Calculated properties

| Formula | Symmetry | Case | Theory | Remark | Electron affinity [eV] |
|---|---|---|---|---|---|
| TlMnAs3S6(10-10) | P31c, no. 159 | outermost layer a half-occupied layer of S, subsurface S, As, Tl, As, S, 2 S, As, S, 2 Mn, S, As, 2 S, S, As, Tl, As, S, 2 S and S, from the bulk band edges | HSE06 | - | 3.50 |
| BaSr2O3(10-10) | P-3m1, no. 164 | outermost layer a half-occupied layer of BaO, subsurface SrO, from the bulk band edges | HSE06 | - | 0.23 |
| Bi4SnS7(0001) | P-3m1, no. 164 | outermost layer S, subsurface Bi, S and Bi, from the bulk band edges | HSE06 | - | 5.25 |
| Sr3ZnCoO6(110) | C2/c, no. 15 | outermost layer O, subsurface SrZn, O, Sr and O, from the bulk band edges | r2SCAN+U | - | 2.84 |
| β-FeSO4(100) | - | outermost layer a half-occupied layer of Fe, subsurface 3 O, from the bulk band edges | HSE06 | - | 2.13 |
| orthorhombic SiS2(110) | - | outermost layer S, subsurface S and 2 Si, from the bulk band edges | HSE06 | - | 3.02 |
| Cu2InGaS4(101) | I-4, no. 82 | outermost layer S, subsurface Ga, from the bulk band edges | r2SCAN | - | 4.61 |
| KAu(SO4)2(100) | C2/c, no. 15 | outermost layer O, subsurface S, O and O, from the bulk band edges | HSE06 | - | 7.06 |
| antifluorite Be2C(111) | - | outermost layer Be, subsurface C, from the bulk band edges | HSE06 | - | 1.77 |
| CaMg5Se6(131) | C2/m, no. 12 | outermost layer CaMg5Se5, subsurface Se, from the bulk band edges | HSE06 | - | 2.43 |
| Sr3LaP3(110) | P213, no. 198 | outermost layer P, subsurface Sr2P, from the bulk band edges | HSE06 | - | 2.00 |
| Y3SbO7 | Cmcm | (110) surface, ending in half a plane of O over 2 O and Y, from the bulk band edges | r2SCAN | - | 2.39 |
| MnPO4 | Pnma | (110) surface, ending in O over O and P, from the bulk band edges | HSE06 | - | 7.00 |
| Ag2Ga2TeSe3(001) | C2, no. 5 | outermost layer Se, subsurface Ga, from the bulk band edges | HSE06 | - | 4.58 |
| La3YO6(110) | Ia-3, no. 206 | outermost layer LaO2, subsurface Y2O2, from the bulk band edges | r2SCAN | - | 1.29 |
| Ca10V3O12(PO4)3F2 | P-6 | (10-11) surface, ending in O over half a plane of Ca, O, O and CaOP, from the bulk band edges | r2SCAN | - | 2.37 |
| Ga7AlO12(001) | P-1, no. 2 | outermost layer O, subsurface 2 Ga, O and O, from the bulk band edges | r2SCAN | - | 4.23 |
| Cu2SiS3(110) | Cmc21, no. 36 | outermost layer CuSiS2, subsurface Cu2S2, from the bulk band edges | HSE06 | - | 3.56 |
| Ba2LaAlTe5(100) | Cmc21, no. 36 | outermost layer Ba2LaAlTe5, subsurface Ba2LaAlTe5, from the bulk band edges | HSE06 | - | 3.28 |
| SrCaCu2As2(0001) | P-3m1, no. 164 | outermost layer a half-occupied layer of Ca, subsurface CuAs, from the bulk band edges | HSE06 | The ionisation energy lies outside the usual range, so it may be wrong | 0.82 |
| Hf2(AsO4)2(SO4) | Cc, no. 9 | (010) slab, outermost layer a half-occupied layer of Hf, subsurface O, 3 O, 2 O, 2 O, AsS, 3 O and O, from the bulk band edges | HSE06 | - | 2.43 |
| C24H22Na2O12P4(110) | P-1, no. 2 | outermost layer H (out of H3C2PO), subsurface 2 O, HO, a half-occupied layer of H, a half-occupied layer of H, HC, P, H2C2PO (out of H3C2PO) and C, from the bulk band edges | r2SCAN+rVV10 | - | 3.92 |
| SrHfV2O8(101) | C2/m, no. 12 | outermost layer 2 O, subsurface 2 O and V, from the bulk band edges | HSE06 | - | 3.88 |
| SnGe2Si(101) | I-42d, no. 122 | outermost layer Ge, subsurface Sn, from the bulk band edges | HSE06 | - | 3.55 |